Calculated properties

Formula  Theory  Remark  Result
amorphous silicon calcium oxynitride (Ca/(Si+Ca) = 0.35, N/(N+O) = 0.65)  r²SCAN  a learned potential made the glass  static dielectric constant 9.90
amorphous Ge0.05As0.14Sb0.05Se0.76  r2SCAN with HSE06's shift  a learned potential made the glass  refractive index at 1550 nm 2.771
amorphous hafnium zirconium silicon oxynitride (Zr/(Hf+Zr+Si) = 0.17, Si/(Hf+Zr+Si) = 0.06, N/(N+O) = 0.18)  r²SCAN  a learned potential made the glass  static dielectric constant 19.8
amorphous Ge9Se91  r²SCAN  a learned potential made the glass  static dielectric constant 8.38